Calculated properties

GGA-PBEsol gives rhombohedral In6Ni2CuPd3 in R-3 a density of states within about 0.4 eV of the Fermi level of 0.426 states/eV per atom.